First-principles data

r2SCAN+D3(BJ)-ATM gives a (11-20)-oriented surface of Y<sub>4</sub>SnC<sub>2</sub>Bi in P-6m2 (3.6 Å film) (remark: doubtful) a density of states N(E) averaged over approximately E<sub>F</sub> ± 0.2 eV of 0.084 states/eV per atom.
r2SCAN+SOC gives the (001) surface of IrPt in I41/amd (15.5 Å film) a density of states N(E) averaged over approximately E<sub>F</sub> ± 0.2 eV of 1.108 states/eV per atom.